We ran BEEF-vdW on MgLaZn (P-62m) and found that its mean density of states in a window of roughly ±0.2 eV centred on E_F is 0.974 states/eV per atom.

We ran r2SCAN meta-GGA on InZr8 (I4/mmm) (in the Ti8In lattice) and found that its mean density of states in a window of roughly ±0.2 eV centred on E_F is 0.769 states/eV per atom.

When Ta2CrIr (P4/mmm) (at 4 GPa) is calculated with HSEsol, the mean density of states in a window of roughly ±0.2 eV centred on E_F is 0.469 states/eV per atom and the mean Fermi speed is 4.444 10⁵ m/s.

When MoHfSi2C4 (P3m1) (+1% biaxial strain parallel to (0001)) is calculated with SOGGA11 (remark: doubtful: the average over energy may be far from the value at the Fermi level itself, and can even change the other way), the mean density of states in a window of roughly ±0.2 eV centred on E_F is 0.321 states/eV per atom.

When L12 InPt3 ((111) plane strained biaxially by +1.6%, remaining dimensions unchanged) is calculated with r2SCAN+D3(BJ), the mean density of states in a window of roughly ±0.2 eV centred on E_F is 0.732 states/eV per atom, the mean Fermi speed is 4.132 10⁵ m/s, the strain energy per atom is 12.62 meV per atom and the avg. in-plane stress (+ = tension) is 7.458 GPa.

We ran rSCAN on MgBeSbH (P3m1) and found that its mean density of states in a window of roughly ±0.2 eV centred on E_F is 0.109 states/eV per atom.

We ran HSE12 on Cu2ScCaSi2 (P-3m1) and found that its mean density of states in a window of roughly ±0.2 eV centred on E_F is 0.308 states/eV per atom, its Voigt–Reuss–Hill shear modulus is 51.06 GPa, its modulus of elasticity (Hill average) is 126.1 GPa, its C11 is 192.5 GPa, its C12 is 33.35 GPa and its C13 is 51.55 GPa.

We ran HISS on TiCu2Al (Fm-3m) (+1% biaxial strain in the (110) plane) and found that its mean density of states in a window of roughly ±0.2 eV centred on E_F is 0.320 states/eV per atom, its mean Fermi speed is 6.790 10⁵ m/s, its strain energy per atom is 2.404 meV per atom and its avg. in-plane stress (+ = tension) is 2.757 GPa.

We ran r2SCAN meta-GGA on RuIrAu2 (I-4m2) and found that its mean density of states in a window of roughly ±0.2 eV centred on E_F is 1.147 states/eV per atom and its mean Fermi speed is 2.777 10⁵ m/s.

We ran r2SCAN meta-GGA on CsCl-type PdMn (+1% biaxial strain parallel to (110)) (remark: not the ground state) and found that its mean density of states in a window of roughly ±0.2 eV centred on E_F is 0.503 states/eV per atom, its spin polarization ratio near the Fermi energy is -44.77 %, its maximum local spin moment is 4.246 μ_B, its strain energy per atom is 1.006 meV per atom and its avg. in-plane stress (+ = tension) is 1.506 GPa. Experiment gives unstrained PdMn (CuAuI type, P4/mmm) an ordered moment of 4.4 μB (for Mn, 298 K, neutron diffraction).

When Tl2Pt3Sr (P6/mmm) is calculated with HSEsol+SOC, the mean density of states in a window of roughly ±0.2 eV centred on E_F is 0.268 states/eV per atom.

We ran DFT (PBEsol) on Mn2Ni3Co (P2/m) (in the CoNi3Al2 lattice) and found that its mean density of states in a window of roughly ±0.2 eV centred on E_F is 0.868 states/eV per atom, its spin polarization ratio near the Fermi energy is -7.04 % and its maximum local spin moment is 3.231 μ_B.

When WRh2Al (P4/mmm) is calculated with DFT-LDA, the mean density of states in a window of roughly ±0.2 eV centred on E_F is 0.297 states/eV per atom and the mean Fermi speed is 6.192 10⁵ m/s.

When TiSTe (P-6m2) (under 3 GPa pressure) is calculated with r2SCAN meta-GGA, the mean density of states in a window of roughly ±0.2 eV centred on E_F is 0.667 states/eV per atom, the spin polarization ratio near the Fermi energy is 29.50 % and the maximum local spin moment is 0.166 μ_B.

We ran DFT (PBEsol) on NiPd4 (I4/mmm) (under uniaxial strain of -1% in the [110] direction) and found that its mean density of states in a window of roughly ±0.2 eV centred on E_F is 1.620 states/eV per atom, its spin polarization ratio near the Fermi energy is -42.54 %, its maximum local spin moment is 0.921 μ_B, its strain energy per atom is 0.547 meV per atom and its uniaxial stress (tension positive) is -1.269 GPa.

When PtRhTi (Imm2) is calculated with r2SCAN+SOC, the mean density of states in a window of roughly ±0.2 eV centred on E_F is 0.983 states/eV per atom and the mean Fermi speed is 2.623 10⁵ m/s.